Simulation summary

We ran r2SCAN+U on SrV2F6 in P-31m and found that its highest phonon frequency ω_max is 511 1/cm, its maximum ωLO(Γ) is 511 1/cm, its mean phonon frequency is 257 1/cm, its TD derived from the average phonon frequency is 492 K, its largest phonon band gap is 56 1/cm and its zero-point energy is 47.7 meV per atom.
We ran r2SCAN+rVV10 on 1T-NbTe2 in P-3m1 and found that its ΔEf is -0.51 eV/atom.
We ran r2SCAN on AlIn2P3 in I-4m2 and found that its highest linear electro-optical (Pockels) coefficient is 2.03 pm/V, its maximum electro-optic figure of merit n³r is 52.3 pm/V and its maximum n³r/ε with ε along the applied field is 4.58 pm/V.
When Ba3LaO6Rh in R-3c is calculated with r2SCAN, the closest Rh–O contact distance is 2.12 angstrom, the closest La–O contact distance is 2.41 angstrom and the closest Ba–O contact distance is 2.74 angstrom.
We ran r2SCAN on YAlC in Cmcm and found that its free-carrier plasma frequency is 2.8 eV, its rms Fermi velocity is 0.63 ×10⁶ m/s, its Allen–Dynes logarithmically averaged phonon energy is 32 meV, its coupling-weighted RMS phonon energy is 44 meV, its electron-phonon coupling constant λ times mean square phonon energy is 350 meV² and its median phonon energy weighted by α²F(ω)/ω is 33 meV.
We ran r2SCAN on BaN2SrZn in I4mm and found that its peak electromechanical coupling k² of the shear thickness mode is 1.9 %, its largest thin-film piezoelectric coefficient e31,f is 0.52 C/m2 and its maximum harvesting FOM (e31,f)²/(ε_0ε_r) is 1.7 GPa.
We ran r2SCAN on Na2Mg2P3O9N in P213 and found that its cv at 298 K is 0.808 J/(g K).
We ran r2SCAN on BaH4Pt in Immm (evaluated at temperature T = 300 K) and found that its 50% quantile of the κL-weighted phonon frequency distribution is 52 1/cm and its 90% quantile of the κL-weighted phonon frequency distribution is 89 1/cm.
We ran r2SCAN on Ba2CuO4Sc in P4/mmm and found that its ΔEf is -2.80 eV/atom.
We ran r2SCAN on AsAuO4 in C2/c and found that its cv at 298 K is 0.319 J/(g K).
When MnFeCoSi in F-43m is calculated with r2SCAN (remark: without LO-TO splitting), the highest phonon wavenumber at q = 0 (without LO–TO splitting) is 335 1/cm.
We ran r2SCAN on I2O6Zn in P21 (remark: signs depend on the cell's orientation) and found that its piezoelectric coefficient e34 is -0.87 C/m2 and its piezoelectric coefficient e36 is 0.04 C/m2.
We ran HSE06 + SOC on positive charge carriers (holes) in HfO8SrV2 in C2/m and found that its maximum S²σ/τ at 300 K for abs(S) ≥ 100 μV/K is 9.1 ×10¹⁰ W/(m K² s).
We ran r2SCAN on Ba3MgO8Si2 in P-3 and found that its mean on-site interatomic force constant (IFC) for Ba is 116 N/m, its mean on-site interatomic force constant (IFC) for Mg is 130 N/m, its mean on-site interatomic force constant (IFC) for Si is 723 N/m and its mean on-site interatomic force constant (IFC) for O is 248 N/m.
When holes in BeGeP2 in I-42d is calculated with r2SCAN + SOC (remark: The undoped crystal's own electrons and holes change the coefficient by 10 μV/K or more up to 10¹⁸ per cm³ at 900 K, and the second set's often at heavier doping and lower temperature too. Those values hang on the gap, and on giving electrons and holes the same relaxation time. r2SCAN usually makes a gap too narrow. HSE06 gives these bands a gap of 1.58 eV), the 600 K Seebeck coefficient when doped to 1e+18 carriers per cubic centimeter is 611 uV/K, the 600 K Seebeck coefficient when doped to 1e+19 carriers per cubic centimeter is 414 uV/K, the 600 K Seebeck coefficient when doped to 1e+20 carriers per cubic centimeter is 226 uV/K and the 600 K Seebeck coefficient when doped to 1e+21 carriers per cubic centimeter is 76 uV/K.
When CuV3 in Cmmm is calculated with r2SCAN, the temperature coefficient of resistance (TCR) at 300 K is 0.39 % per K, the specific electrical resistance at 77 K is 2.8 μΩ·cm, the electrical resistivity ρ at 300 K of a 8 nm wire oriented along the most favourable of the three axes is 30 μΩ·cm, the current-weighted carrier mean free path ℓ (300 K) is 3.5 nm, the Drude relaxation time at 300 K is 6.9 fs and the carrier thermal conductivity at 300 K according to the Wiedemann–Franz law is 28 W/mK.
We ran r2SCAN+rVV10 on As4CdIn4S in R3m (evaluated at temperature T = 600 K) and found that its κ_lat is 5.6 W/mK, its isotopically pure lattice thermal conductivity is 5.6 W/mK, its phonon thermal conductivity for a grain size of 100 nm is 3.0 W/mK, its phonon thermal diffusivity is 3.8 mm²/s, its ρc_v is 1.48 MJ/(m³ K) and its heat-capacity-weighted relative anharmonic linewidth (% of phonon frequency) is 2.7.
We ran r2SCAN + SOC on holes in Sr2PdZrO6 in P21/c (remark: The undoped crystal's own electrons and holes change the coefficient by 10 μV/K or more up to 10¹⁸ per cm³ at 900 K, and the second set's often at heavier doping and lower temperature too. Those values hang on the gap, and on giving electrons and holes the same relaxation time. r2SCAN usually makes a gap too narrow. HSE06 gives these bands a gap of 2.92 eV) and found that its 300 K Seebeck coefficient when doped to 1e+18 carriers per cubic centimeter is 753 uV/K, its 300 K Seebeck coefficient when doped to 1e+19 carriers per cubic centimeter is 555 uV/K, its 300 K Seebeck coefficient when doped to 1e+20 carriers per cubic centimeter is 359 uV/K and its 300 K Seebeck coefficient when doped to 1e+21 carriers per cubic centimeter is 181 uV/K.
When N3YZn3 in P63/mmc is calculated with r2SCAN + SOC (remark: The undoped crystal's own electrons and holes change the coefficient by 10 μV/K or more up to 10¹⁸ per cm³ at 900 K, and the second set's often at heavier doping and lower temperature too. Those values hang on the gap, and on giving electrons and holes the same relaxation time. r2SCAN usually makes a gap too narrow. HSE06 gives these bands a gap of 1.84 eV), the intrinsic electrical conductivity in the a direction divided by the relaxation time at 600 K is 0.00062 ×10¹⁸ per Ω m s, the intrinsic electrical conductivity in the a direction divided by the relaxation time at 900 K is 0.022 ×10¹⁸ per Ω m s, the ratio of c-axis electrical conductivity to relaxation time at 600 K without doping is 0.00045 ×10¹⁸ per Ω m s and the ratio of c-axis electrical conductivity to relaxation time at 900 K without doping is 0.017 ×10¹⁸ per Ω m s.
We ran HSE06 + SOC on negative charge carriers (e⁻) in Ga2MgO6Sn in R3 and found that its 900 K Seebeck coefficient when doped to 1e+18 carriers per cubic centimeter is -472 uV/K, its 900 K Seebeck coefficient when doped to 1e+19 carriers per cubic centimeter is -278 uV/K and its 900 K Seebeck coefficient when doped to 1e+20 carriers per cubic centimeter is -110 uV/K.
When HfMnO12S3 in R3c is calculated with r2SCAN+U and HSE06, the optical permittivity ε_opt is 2.46, the vibrational part of the static dielectric constant is 4.55, the optical index n is 1.57, the refractive index anisotropy (Δn) is 0.002, the reflectivity below the band gap is 0.049 and the electronic dipole polarizability is 20.2 Å³ per formula unit.
When the cadmium 3d core state in orthorhombic CdCu2GeS4 (reference: cadmium, in space group 194) is calculated with r2SCAN, the binding energy EB (E_VBM = 0) is 405.26 eV, the shift in binding energy is 0.06 eV, the initial-state term of the binding energy shift ΔEB is -0.88 eV and the relaxation contribution to the binding energy shift is 0.94 eV.
We ran r2SCAN + SOC on Ag2O5Si2 in Pbcn and found that its intrinsic carrier concentration ni at T = 900 K is 9.9e+15 per cm³.
We ran r2SCAN+rVV10 on AsBaCaMgSb in Cmc21 (evaluated at temperature T = 600 K) and found that its phonon frequency at 50% of cumulative κ_lat (grain size 100 nm) is 46 1/cm and its phonon frequency at 90% of cumulative κ_lat (grain size 100 nm) is 115 1/cm.
We ran r2SCAN + SOC on positive charge carriers (holes) in langasite-type Ge2La3O14SbZn3 (remark: The holes are so heavy that they may hop rather than move in bands, which the calculation assumes) and found that its 600 K Seebeck coefficient when doped to 1e+18 carriers per cubic centimeter is 800 uV/K, its 600 K Seebeck coefficient when doped to 1e+19 carriers per cubic centimeter is 601 uV/K, its 600 K Seebeck coefficient when doped to 1e+20 carriers per cubic centimeter is 403 uV/K and its 600 K Seebeck coefficient when doped to 1e+21 carriers per cubic centimeter is 206 uV/K.
We ran r2SCAN on LaMg2Ni in Cmcm and found that its square root of the a-axis mean-square displacement of La at 298 K is 0.118 angstrom, its √⟨u_b²⟩ of La at 298 K is 0.104 angstrom, its √⟨u_c²⟩ of La at 298 K is 0.108 angstrom, its square root of the a-axis mean-square displacement of Mg at 298 K is 0.113 angstrom, its √⟨u_b²⟩ of Mg at 298 K is 0.106 angstrom and its √⟨u_c²⟩ of Mg at 298 K is 0.108 angstrom.
When CoO8Pt3 in R-3m is calculated with r2SCAN+rVV10, the highest phonon frequency ω_max is 652 1/cm, the maximum ωLO(Γ) is 634 1/cm, the mean phonon frequency is 431 1/cm, the TD derived from the average phonon frequency is 826 K, the largest phonon band gap is 12 1/cm and the zero-point energy is 80.1 meV per atom.
When half-Heusler LiCdAs in F-43m is calculated with r2SCAN (remark: without LO-TO splitting), the highest phonon wavenumber at q = 0 (without LO–TO splitting) is 264 1/cm.
We ran r2SCAN on Ge3As4 in P-43m (remark: signs depend on the cell's orientation) and found that its piezoelectric strain constant d14 is 8.5 pC/N.
When BiCa2O6Y in R3 is calculated with r2SCAN, the ΔEf is -2.66 eV/atom.
We ran r2SCAN+rVV10 on Ba3BiO3Cl3 in Pnma and found that its √⟨u²⟩ per Cartesian component for Ba at 0 K is 0.040 angstrom, its √⟨u²⟩ per Cartesian component for Bi at 0 K is 0.035 angstrom, its √⟨u²⟩ per Cartesian component for O at 0 K is 0.063 angstrom and its √⟨u²⟩ per Cartesian component for Cl at 0 K is 0.065 angstrom.
We ran r2SCAN on LaOPZn in P4/nmm (evaluated at temperature T = 600 K) and found that its cubic anharmonicity of the forces at classical thermal amplitudes as a percentage of the harmonic term is 24, its four-phonon scattering as a percentage of all scattering of heat-carrying phonons is 12 and its percentage of lattice thermal conductivity from wave-like tunnelling is 5.